When CaMnF₄ [I4/mcm] ((001)-plane biaxial strain: +2.4%, cell clamped out of plane) is calculated with DFT-PBE, the lowest optical-branch frequency at the BZ center (negative for an imaginary mode) is -73.48 cm⁻¹. We ran SevenNet-l3i5 (machine-learned potential) on Tl₃RuF₆ [Fm-3m] and found that its lowest optical-branch frequency at the BZ center (negative for an imaginary mode) is -79.41 cm⁻¹.